Simulation summary

According to DFT-r2SCAN, Ir dissolved interstitially in a-SiCN:H with 39% H (charge -1, Fermi level at mid-gap, mean over cells' lowest sites) (remark: not checked against measurements; the glass is a bond-switching model) has a solution energy with bulk iridium as the reference state of 1.84 eV and a solution energy referenced to the isolated Ir atom of -5.27 eV. At the PBEsol on rescaled r2SCAN geometries level, F bound to the Al vacancy in tetragonal copper dialuminide [I4/mcm, No. 140] (F next to 2 Al, including the vacancy's formation, F taken from HF with release of H2, removed Al referred to the pure element) (remark: not checked against measurements) shows a dissolution energy neglecting zero-point vibrations of 0.82 eV and a zero-point-corrected dissolution energy (zero-point term from r²SCAN) of 0.76 eV. According to optB86b-vdW on r2SCAN geometries, interstitial Ni in TiAlN2 [I41/amd] (an ordered alloy) (remark: not checked against measurements) has an impurity formation energy of Ni with μ_Ni = E_bulk(Ni) of 5.96 eV. According to r2SCAN+rVV10 on r2SCAN geometries, a single interstitial Bi atom in a-SiO2 (charge -1, Fermi level at mid-gap, mean over cells' lowest sites) (remark: not checked against measurements; a learned potential made the glass) has a solution energy with bulk bismuth as the reference state of 4.46 eV and a solution energy referenced to the isolated Bi atom of 1.92 eV. According to PBEsol on r2SCAN geometries, an extra Rh atom in amorphous Ru46W28N26 (relaxed from the largest voids, mean over sites) (remark: not checked against measurements; a learned potential made the glass; the glass settled further at some sites) has a solution energy with bulk rhodium as the reference state of 0.46 eV. According to PBE0-D3(BJ) on r2SCAN+rVV10 geometries, one NH3 molecule in SiO2 (amorphous) (at one cell's lowest site, centred 2.22 Å from the nearest atom of the undisturbed glass, closest contact N to Si 2.02 Å) (remark: not checked against measurements; a learned potential made the glass) has a solution energy E_sol (gas-phase reference, negative = bound) of -0.63 eV. At the optB86b-vdW on r2SCAN geometries level, interstitial Cu in NbC [Fm-3m] (remark: not checked against measurements) shows an impurity formation energy of Cu with μ_Cu = E_bulk(Cu) of 5.55 eV. According to DFT-r2SCAN, a single interstitial Rh atom in a-InGaZnO4 (charge +3, Fermi level at mid-gap, mean over cells' lowest sites) (remark: not checked against measurements; a learned potential made the glass) has a solution energy with bulk rhodium as the reference state of -0.37 eV and a solution energy referenced to the isolated Rh atom of -5.77 eV.